First-principles data

Compound, Space group, Case, Functional, Remark, Result
wurtzite GaN, P6_3mc, "cadmium–vacancy complex (Cd_Ga–V_Ga), spin state with total moment 3 μB for defect charge -1 and 2 μB for defect charge -2", HSE06, "the spin is unsure; the pair isn't bound at some charges; the carrier changes its orbital on the way; such barriers missed their lab check, and real ones can be far lower", Marcus barrier for electron capture in charge state -1 0.47 eV; Marcus barrier for hole capture in charge state -2 0.70 eV
zinc-blende GaAs, -, "beryllium–vacancy complex (Be_Ga–V_Ga), total magnetic moment 0 μB for q = 0 and 1 μB for q = -1, metastable configuration at q = -1", DD-r2SCAN, "the same atoms are lower as another defect; the spin is unsure; may be a broken-symmetry spin state; from an extrapolated curve; such barriers missed their lab check, and real ones can be far lower", "Marcus barrier for electron capture in charge state 0 0.84 eV; classical thermal barrier for hole capture from the 1D configuration-coordinate model, starting charge state -1 0.07 eV; Marcus barrier for hole capture in charge state -1 0.03 eV"
diamond-cubic Ge, -, "divacancy (V2) (V_Ge–V_Ge), spin state with total moment 1 μB for defect charge -1 and 2 μB for defect charge -2", HISS, "the spin is unsure; the carrier changes its orbital on the way; such barriers missed their lab check, and real ones can be far lower", Marcus barrier for electron capture in charge state -1 0.39 eV
wurtzite AlN, -, "scandium–vacancy complex (Sc_Al–V_Al), spin state with total moment 2 μB for defect charge -1 and 1 μB for defect charge -2", HSE06, "the carrier changes its orbital on the way; such barriers missed their lab check, and real ones can be far lower", Marcus barrier for electron capture in charge state -1 2.16 eV; Marcus barrier for hole capture in charge state -2 0.99 eV
HfZrO4, Pc, "nitrogen replacing oxygen, on the O sublattice with 2 Hf and 2 Zr neighbours, average bond length 2.19 Å, total magnetization 0 μB for q = +7 and 1 μB for q = +6, in a metastable structure at q = +6", HISS, "it has rearranged away from the named sites; one charge is never the lowest (negative U); an unsure charge correction; a lower structure may be missing; such barriers missed their lab check, and real ones can be far lower", Marcus barrier for electron capture in charge state +7 0.17 eV
monoclinic HfO2, P2_1/c, "nitrogen–nitrogen complex (N_O–N_O), 4-fold Hf-coordinated O site (mean distance 2.20 Å) and 4-fold Hf-coordinated O site (mean distance 2.20 Å), total magnetic moment 1 μB for q = -1 and 0 μB for q = -2, metastable configuration for q = -2", DD-r2SCAN, "one charge is never the lowest (negative U); the pair isn't bound at some charges; the host also self-traps holes; such barriers missed their lab check, and real ones can be far lower", Marcus barrier for hole capture in charge state -2 0.40 eV
B1 MgO, -, "nitrogen replacing oxygen, spin state with total moment 1 μB for defect charge +4 and 0 μB for defect charge +3", r2SCAN, "it has rearranged away from the named sites; the spin is unsure; an unsure charge correction; one charge would lose its carrier to a band; from an extrapolated curve; such barriers missed their lab check, and real ones can be far lower", Marcus barrier for hole capture in charge state +3 0.73 eV
ZrSiO4, I4_1/amd, "hydrogen interstitial defect, spin state with total moment 0 μB for defect charge +1 and 1 μB for defect charge 0", HISS, "one charge is never the lowest (negative U); such barriers missed their lab check, and real ones can be far lower", Marcus barrier for electron capture in charge state +1 0.00 eV